[r2SCAN ΔSCF] a-GaZnO (Ga:Zn = 2:1), Zn atom (with a share of the trapped electrons; neighbours O at 1.98, 2.08 and 2.16 Å; H at 2.02 Å; nearest metal Ga at 2.60 Å; 1.64 Å from the defect) at an O vacancy with one H 2.0 Å away (charge -1; as H on metal; the missing O was bonded to 2 Ga and 2 Zn; the metals nearest to the vacant site are Ga at 1.5 Å, Zn at 1.6 Å, Ga at 2.0 Å, Zn at 2.7 Å and Zn at 2.8 Å) (remark: not checked against measurements; a learned potential made the glass; metals trap two of the electrons; without the cell's charged background, about 0.2 eV higher per unit of positive charge): core-level Zn 2p binding-energy shift (relative to its element's mean in the defect-free film) = -0.21 eV
[r2SCAN ΔSCF] amorphous In-Ga-Zn-O (In:Ga:Zn = 3:2:1), nearest metal to an H on metal at interstitial H (charge -1) (remark: not checked against measurements; a learned potential made the glass; without the cell's charged background, about 0.2 eV higher per unit of positive charge; some sites include a lasting rearrangement of the glass; most sites probably have a lower form): core-level Zn 2p binding-energy shift (relative to its element's mean in the defect-free film, lowest of 7 sites where that is Zn) = -0.39 eV, core-level Zn 2p binding-energy shift (relative to its element's mean in the defect-free film, highest of 7 sites where that is Zn) = 0.25 eV
[r2SCAN ΔSCF] amorphous In-Ga-Zn oxide (In:Ga:Zn = 3:1:1), Zn atom (neighbours O at 1.96, 1.99 and 2.04 Å; H at 1.60 Å; nearest metal In at 3.06 Å; 1.6 Å from the defect) at an O vacancy holding one H (charge -1; as H on metal; the missing O was bonded to 2 In and 2 Zn; nearest metals Zn at 1.7 Å, In at 2.2 Å, Zn at 2.3 Å, In at 2.6 Å and Zn at 3.7 Å) (remark: not checked against measurements; a learned potential made the glass; it may ionize in a larger cell; metals trap two of the electrons, and in HSE06 such forms are almost never as stable as charge +1; without the cell's charged background, about 0.2 eV higher per unit of positive charge): core-level Zn 2p binding-energy shift (relative to its element's mean in the defect-free film) = -0.24 eV
[HSE06 ΔSCF on r2SCAN geometries] a-GaZnO (Ga:Zn = 1:1), Zn atom (with a share of the trapped electrons; neighbours O at 1.91 and 1.97 Å; nearest metal Ga at 2.41 Å; 2.61 Å from the defect) at interstitial H (charge -1; as a hydroxyl; nearest metals Zn at 2.4 Å, Ga at 2.5 Å, Ga at 2.6 Å, Zn at 2.6 Å and Ga at 2.9 Å) (remark: not checked against measurements; a learned potential made the glass; metals trap two of the electrons; without the cell's charged background, about 0.2 eV higher per unit of positive charge): core-level Zn 2p binding-energy shift (relative to its element's mean in the defect-free film) = 0.02 eV
[LAK ΔSCF on r2SCAN geometries] amorphous In-Zn oxide (In:Zn = 1:3), Zn atom (neighbours O at 1.97, 1.99, 2.00 and 2.00 Å; nearest metal Zn at 2.75 Å), defect-free, quenched sample 6 (remark: not checked against measurements; a learned potential made the glass): core-level Zn 2p binding-energy shift (relative to its element's mean in the defect-free film) = -0.28 eV
[HSE06 ΔSCF] a-Al₂O₃/a-InGaZnO₄ stack, Zn atom (bonded to 4 O at 1.94 to 2.05 Å; 2.9 Å from the defect's centre; 0.3 Å into the amorphous InGaZnO4 from the interface) at C on O's site with added H (charge +7; 2.8 Å into the amorphous InGaZnO4 from the interface) in a stack (remark: atoms' shifts narrowly missed their lab check; one small model of the interface; includes a wider rearrangement of the stack; an unsure alignment; atoms move off their sites): core-level Zn 2p binding-energy shift (relative to the mean line inside the amorphous InGaZnO4 without the defect) = 2.07 eV
[r2SCAN ΔSCF] a-GaZnO (Ga:Zn = 1:5), Zn atom (with a share of the trapped electrons; neighbours O at 2.00, 2.05 and 2.12 Å; nearest metal Zn at 2.61 Å; 1.41 Å from the defect) at an O vacancy (charge 0; the missing O was bonded to 1 Ga and 3 Zn; nearest metals Zn at 1.4 Å, Zn at 1.8 Å, Zn at 1.9 Å, Ga at 3.0 Å and Zn at 3.4 Å) (remark: not checked against measurements; a learned potential made the glass; includes a lasting rearrangement of the glass): core-level Zn 2p binding-energy shift (relative to its element's mean in the defect-free film) = -0.19 eV
[HSE06 ΔSCF on r2SCAN geometries] amorphous In-Ga-Zn-O (In:Ga:Zn = 3:1:2), metal atom (of those within 4 Å) whose 1s level changes most at an O vacancy (charge +2) (remark: not checked against measurements; a learned potential made the glass; without the cell's charged background, about 0.2 eV higher per unit of positive charge; some sites include a lasting rearrangement of the glass): core-level Zn 2p binding-energy shift (relative to its element's mean in the defect-free film, mean over 12 sites where that is Zn) = 0.53 eV, core-level Zn 2p binding-energy shift (relative to its element's mean in the defect-free film, lowest of 12 sites where that is Zn) = -0.15 eV, core-level Zn 2p binding-energy shift (relative to its element's mean in the defect-free film, highest of 12 sites where that is Zn) = 1.01 eV, core-level Zn 2p binding-energy shift (relative to its element's mean in the defect-free film, mean over the 6 sites where it's bonded to 4 O) = 0.45 eV